Calculated properties

Compound  Symmetry  Case  measured  Theory  Calculated bandgap [eV]
Ag2C3CuN3Se3  Cm, #8  -  -  BLYP+U+D3(BJ)  1.9
Ba3Si16Sr5  Pm, #6  -  -  HSE06  1.3
GeHfO8Si2  Immm, #71  -  -  LAK  3.6
SbTa2Ti  Ama2, #40  -  -  HSE06  0.0
Cd5S3Te2  I-4m2  -1.5% uniaxial strain along [001]  CdS0.6Te0.4 (alloy): optical gap 1.54 eV (film, direct allowed transition, Tauc plot)  revPBE0  2.1
N4NbSc3  Cmmm, #65  -  -  r2SCAN+SOC  0.0
RuSe2 (ruthenium diselenide)  C2/m, #12  +3.6% shear strain between [001] and [010]  unstrained RuSe2 (Pa-3): band gap 0.9 eV  HSE06+D3(BJ)  0.0
Y3ZnHgIn  I4/mmm  -  -  r2SCAN  0.0